The Te_{As}–Ga_{As} pair in zinc blende AsGa (space group No. 216) (in its lowest form at each charge) was studied in r2SCAN, where its relaxation volume ΔV_rel of the 0 charge state equals 17.0 Å³, its minimum dE_f/dε over defect orientations for biaxial tensile strain in the (001) plane, charge state 0 equals -96 meV/%, its largest (most positive or least negative) strain derivative of the formation energy among defect orientations, (001) biaxial tension, q = 0 equals -71 meV/%, its strain derivative of the defect formation energy for uniaxial stress along [110] (tensile strain positive), charge state 0, minimum over defect orientations equals -63 meV/% and its maximum ∂E_form/∂ε over orientations, uniaxial tension along [110] with lateral relaxation, charge state 0 equals -7 meV/%.